| Crystal | Symmetry | Theory | Remark | Energy of mixing from Ta2PtNiCu2Al2 and Ta2PtCoCu2Al2 in the P-4m2 structure [meV/atom] |
|---|---|---|---|---|
| Al4 Co1 Cu4 Ni1 Pt2 Ta4 | I-42m | BLYP | doubtful: it includes the strain energy of another functional's geometry | -1.734 |